When the homogeneous gas reaction in which GeCl₄ and SiH₃N(CH₃)₂ swap ligands to yield GeCl₃N(CH₃)₂ and SiH₃Cl is calculated with ωB97X-D3(BJ), the distance between the newly bonded Ge and N atoms in the first product is 1.80 Å, the Mayer bond order of the new Ge-N bond in the first product is 1.08, the charge on Ge in the first product from Hirshfeld population analysis is 0.45 e, the r_Si–Cl (new bond in product 2) is 2.05 Å, the Mayer bond order between the newly bonded Si and Cl atoms in the second product is 1.13 and the net charge on Si in the second product from Hirshfeld population analysis is 0.34 e. When the second intermediate in the aqueous cleavage of the Ge-N bond of Ge(OH)3-NHGe(OH)3 (a cluster model of the oxidised surface of a nitride of Ge) by water (3 further explicit waters, in pure water, associative path; at this point: adduct) is calculated with B3LYP-D4/C-PCM, the Ge–N_LG distance (LG: leaving group) is 2.095 Å. When gaseous Ge(acnac)2 (acnac: 4-methylamino-3-penten-2-onato) is calculated with PBE0-D3(BJ), the distance from the central Ge to the ligand N atom is 2.217 Å, the distance from the central Ge to the ligand O atom is 1.931 Å, the intrinsic atomic orbital charge on the central Ge is 0.70 e and the q_Bader(Ge), central atom is 1.32 e. When gaseous GeN⁺ (triplet, cation of: germanium mononitride) is calculated with ωB97X-D3(BJ), the Ge–N interatomic distance is 1.894 Å. When the first transition state in the aqueous cleavage of the Ge-N bond of Ge(OH)3-NHGeH3 (a cluster model of germanium oxynitride) by HCl (3 further explicit waters, etchant at 1 mol/L, its parts already together, associative path; at this point: Ge-Cl forms) is calculated with B3LYP-D4/C-PCM, the Ge–N_LG distance (LG: leaving group) is 1.930 Å, the modulus of the imaginary frequency ωi is 81 cm⁻¹, the forming Ge–Cl bond distance is 2.889 Å and the angle between the forming bond and the leaving-group bond is 173 °. We ran B3LYP-D4/C-PCM on the second transition state in the aqueous cleavage of the Ge-N bond of Ge(OH)3-NH2 (a cluster model of the oxidised surface of a nitride of Ge) by OH⁻ (3 further explicit waters, etchant at 1 mol/L, associative path; at this point: H transfer) and found that its Ge–N_LG distance (LG: leaving group) is 1.963 Å and its modulus of the imaginary frequency ωi is 1029 cm⁻¹. We ran B3LYP-D4/C-PCM on the fourth transition state in the aqueous cleavage of the Ge-N bond of Ge(OH)3-NH2 (a cluster model of the oxidised surface of a nitride of Ge) by OH⁻ (3 further explicit waters, etchant at 1 mol/L, associative path; at this point: Ge-N breaks) and found that its Ge–N_LG distance (LG: leaving group) is 2.527 Å and its modulus of the imaginary frequency ωi is 115 cm⁻¹. When the fourth transition state in the aqueous cleavage of the Ge-N bond of Ge(OH)3-NHGeH3 (a cluster model of germanium oxynitride) by OH⁻ (3 further explicit waters, etchant at 1 mol/L, associative path; at this point: Ge-N breaks) is calculated with B3LYP-D4/C-PCM, the Ge–N_LG distance (LG: leaving group) is 2.461 Å and the modulus of the imaginary frequency ωi is 101 cm⁻¹. We ran B3LYP-D4/C-PCM on the second intermediate in the aqueous cleavage of the Ge-N bond of Ge(OH)3-NHGeH3 (a cluster model of germanium oxynitride) by OH⁻ (3 further explicit waters, etchant at 1 mol/L, associative path; at this point: adduct) and found that its Ge–N_LG distance (LG: leaving group) is 2.081 Å. When the first transition state in the aqueous cleavage of the Ge-N bond of Ge(OH)3-NHGe(OH)3 (a cluster model of the oxidised surface of a nitride of Ge) by HCl (3 further explicit waters, etchant at 1 mol/L, its parts already together, associative path; at this point: Ge-Cl forms) is calculated with B3LYP-D4/C-PCM, the Ge–N_LG distance (LG: leaving group) is 1.926 Å, the modulus of the imaginary frequency ωi is 78 cm⁻¹, the forming Ge–Cl bond distance is 2.800 Å and the angle between the forming bond and the leaving-group bond is 81 °. When the first intermediate in the aqueous cleavage of the Ge-N bond of Ge(OH)3-NH2 (a cluster model of the oxidised surface of a nitride of Ge) by HF2⁻ (3 further explicit waters, etchant at 1 mol/L, associative path; at this point: adduct) is calculated with B3LYP-D4/C-PCM, the Ge–N_LG distance (LG: leaving group) is 2.047 Å, the new Ge–F bond length is 1.881 Å and the angle of the new bond relative to the bond to the leaving group is 177 °. When the second transition state in the aqueous cleavage of the Ge-N bond of Ge(OH)3-NHGe(OH)3 (a cluster model of the oxidised surface of a nitride of Ge) by F⁻ (3 further explicit waters, etchant at 1 mol/L, associative path; at this point: H transfer) is calculated with B3LYP-D4/C-PCM, the Ge–N_LG distance (LG: leaving group) is 2.021 Å and the modulus of the imaginary frequency ωi is 767 cm⁻¹. We ran ωB97X-D3(BJ) on gaseous Ge(NH2)4 (name: tetraaminogermane) and found that its Ge–N distance (center to ligand) is 1.830 Å, its min ∠N-Ge-N is 103 ° and its largest ∠N–Ge–N is 123 °. We ran B3LYP-D4/C-PCM on the intermediate in the aqueous cleavage of the Ge-N bond of Ge(OH)3-NH2 (a cluster model of the oxidised surface of a nitride of Ge) by HF (3 further explicit waters, etchant at 1 mol/L, associative path; at this point: adduct) and found that its Ge–N_LG distance (LG: leaving group) is 2.014 Å, its new Ge–F bond length is 1.861 Å and its angle of the new bond relative to the bond to the leaving group is 180 °. We ran B3LYP-D4/C-PCM on the intermediate in the aqueous cleavage of the Ge-N bond of Ge(OH)3-NHGeH3 (a cluster model of germanium oxynitride) by HCl (3 further explicit waters, etchant at 1 mol/L, its parts already together, associative path; at this point: adduct) and found that its Ge–N_LG distance (LG: leaving group) is 1.989 Å, its new Ge–Cl bond length is 2.408 Å and its angle of the new bond relative to the bond to the leaving group is 179 °. We ran PBE0-D3(BJ) on gaseous Ge(nacnac)2 (nacnac: N,N'-dimethyl-2,4-pentanediiminato) (remark: a ground state's spin is unsure) and found that its distance from the central Ge to the ligand N atom is 1.814 Å, its intrinsic atomic orbital charge on the central Ge is 1.36 e and its q_Bader(Ge), central atom is 2.24 e.